First-principles data

Task: estimate the PBEsol on r2SCAN+rVV10 geometries result for a wurtzite-type Al₀.₆₇Sc₀.₃₃N(0001) capacitor with Ti-terminated TiN(111) electrodes at zero bias (8 cation planes thick, ordered alloy with zigzag chains of the rarer cation, rock-salt TiN strained to fit the film, abrupt single-domain model, with Ta in place of the metal of the electrode's first plane at its top interface, polarized away from the top interface) (remark: the same calculation in HSE06 missed its lab check; the electrode is strained by up to 5.6%; an electrode reconstructed).
Answer: φBn at the interface where P points from the electrode into the film 0.52 eV, electron Schottky barrier height with polarization pointing toward the interface 1.44 eV, hole Schottky barrier height with polarization pointing away from the interface 2.38 eV and hole SBH at the interface on the head side of the polarization vector 1.46 eV

Task: estimate the HSE06 band edges on the r2SCAN+rVV10 line-up result for a slab of Pca2_1 Hf₀.₅Zr₀.₅O₂(111) in contact on both sides with the (111) surface of short-circuited platinum electrodes (6 cation planes thick, ordered alloy, fcc Pt strained to fit the film, abrupt single-domain model, polarization counted from cubic fluorite, with 1/2 O removed and 1/2 N added for each outermost cation at its top interface, polarized toward the top interface) (remark: this method missed its lab check; an electrode reconstructed).
Answer: φBn at the interface where P points from the electrode into the film 2.79 eV, electron Schottky barrier height with polarization pointing toward the interface 2.60 eV, hole Schottky barrier height with polarization pointing away from the interface 2.96 eV and hole SBH at the interface on the head side of the polarization vector 3.15 eV

Task: estimate the RPBE on r2SCAN+rVV10 geometries result for (001)-oriented polar orthorhombic Hf₀.₅Zr₀.₅O₂ (space group Pca2_1) between short-circuited nitrogen-terminated ZrN(111) electrodes (8 cation planes thick, ordered alloy, rock-salt ZrN strained to fit the film, abrupt single-domain model, polarization counted from cubic fluorite) (remark: the same calculation in HSE06 missed its lab check; the electrode is strained by up to 6.7%; an electrode reconstructed).
Answer: φBn at the interface where P points from the electrode into the film 0.60 eV, electron Schottky barrier height with polarization pointing toward the interface 1.10 eV, hole Schottky barrier height with polarization pointing away from the interface 3.58 eV and hole SBH at the interface on the head side of the polarization vector 3.08 eV

Task: estimate the TASK on r2SCAN+rVV10 geometries result for (001)-oriented polar orthorhombic Hf₀.₅Zr₀.₅O₂ (space group Pca2_1) between short-circuited (110)-oriented molybdenum electrodes (8 cation planes thick, ordered alloy, bcc Mo strained to fit the film, abrupt single-domain model, polarization counted from cubic fluorite, with Mo in place of all the outermost cations and 1 O added for each outermost cation at its top interface, polarized toward the top interface) (remark: the same calculation in HSE06 missed its lab check).
Answer: φBn at the interface where P points from the electrode into the film 2.00 eV, electron Schottky barrier height with polarization pointing toward the interface 2.82 eV, hole Schottky barrier height with polarization pointing away from the interface 3.36 eV and hole SBH at the interface on the head side of the polarization vector 2.54 eV

Task: estimate the spin-polarized r2SCAN+rVV10 on geometries relaxed without spin result for (001)-oriented polar orthorhombic Hf₀.₅Zr₀.₅O₂ (space group Pca2_1) between short-circuited (110)-oriented tungsten electrodes (8 cation planes thick, ordered alloy, bcc W strained to fit the film, abrupt single-domain model, polarization counted from cubic fluorite, with Ti in place of the metal of the electrode's first plane at its top interface, polarized away from the top interface) (remark: the same calculation in HSE06 missed its lab check).
Answer: φBn at the interface where P points from the electrode into the film 1.17 eV, electron Schottky barrier height with polarization pointing toward the interface 2.05 eV, hole Schottky barrier height with polarization pointing away from the interface 3.46 eV and hole SBH at the interface on the head side of the polarization vector 2.58 eV

Task: estimate the LDA on r2SCAN+rVV10 geometries result for a w-AlN(0001) capacitor (Pt(111) electrodes, shorted, V = 0) (8 cation planes thick, fcc Pt strained to fit the film, abrupt single-domain model, with 1 N removed and 1 O added for each outermost cation at its top interface, polarized away from the top interface) (remark: the same calculation in HSE06 missed its lab check; an electrode reconstructed).
Answer: φBn at the interface where P points from the electrode into the film 2.45 eV, electron Schottky barrier height with polarization pointing toward the interface 3.04 eV, hole Schottky barrier height with polarization pointing away from the interface 1.90 eV and hole SBH at the interface on the head side of the polarization vector 1.31 eV

Task: estimate the PBEsol with a finer k-mesh on r2SCAN+rVV10 geometries result for a w-ZnO(0001) capacitor (Ta(110) electrodes, shorted, V = 0) (8 cation planes thick, bcc Ta strained to fit the film, single domain) (remark: the same calculation in HSE06 missed its lab check; an electrode reconstructed; an interface reacted; a band edge is near the Fermi level in r2SCAN+rVV10, so carriers may spill into the film).
Answer: φBn at the interface where P points from the electrode into the film -1.14 eV, electron Schottky barrier height with polarization pointing toward the interface -0.55 eV, hole Schottky barrier height with polarization pointing away from the interface 1.84 eV and hole SBH at the interface on the head side of the polarization vector 1.25 eV

Q: What does LDA on r2SCAN+rVV10 geometries give for (001)-oriented polar orthorhombic HfO₂ (space group Pca2_1) between short-circuited (110)-oriented molybdenum electrodes (8 cation planes thick, bcc Mo strained to fit the film, abrupt single-domain model, polarization counted from cubic fluorite, with 1/2 O removed and 1/2 N added for each outermost cation at its top interface, polarized toward the top interface) (remark: the same calculation in HSE06 missed its lab check)?
A: The φBn at the interface where P points from the electrode into the film is 1.47 eV, the electron Schottky barrier height with polarization pointing toward the interface is 1.24 eV, the hole Schottky barrier height with polarization pointing away from the interface is 2.81 eV and the hole SBH at the interface on the head side of the polarization vector is 3.04 eV.

Task: estimate the LDA on r2SCAN+rVV10 geometries result for a w-Al₀.₆₇Sc₀.₃₃N(0001) capacitor (Mo(110) electrodes, shorted, V = 0) (8 cation planes thick, ordered alloy with zigzag chains of the rarer cation, at -1% biaxial strain, bcc Mo strained to fit the film, abrupt single-domain model) (remark: the same calculation in HSE06 missed its lab check; the electrode is strained by up to 5.3%).
Answer: φBn at the interface where P points from the electrode into the film 0.76 eV, electron Schottky barrier height with polarization pointing toward the interface 0.65 eV, hole Schottky barrier height with polarization pointing away from the interface 2.02 eV and hole SBH at the interface on the head side of the polarization vector 2.13 eV

Q: What does r2SCAN+rVV10 give for a T-phase (P4mm) PbZr₀.₅Ti₀.₅O₃ (001) layer between two grounded Ni (001) contacts (17 cation planes thick, ending in PbO, ordered alloy, fcc Ni strained to fit the film, single domain) (remark: the same calculation in HSE06 missed its lab check; an interface reacted)?
A: The φBn at the interface where P points from the electrode into the film is 1.16 eV, the electron Schottky barrier height with polarization pointing toward the interface is 1.09 eV, the hole Schottky barrier height with polarization pointing away from the interface is 1.64 eV and the hole SBH at the interface on the head side of the polarization vector is 1.71 eV.

Task: estimate the LDA on r2SCAN+rVV10 geometries result for a shorted capacitor of polar (Pca21) Hf0.5Zr0.5O2 (001) between Ti-ended TiN(111) electrodes (8 cation planes thick, ordered alloy, rock-salt TiN strained to fit the film, abrupt single-domain model, polarization counted from cubic fluorite) (remark: the same calculation in HSE06 missed its lab check; the film became distorted at an interface).
Answer: φBn at the interface where P points from the electrode into the film 0.76 eV and electron Schottky barrier height with polarization pointing toward the interface 0.30 eV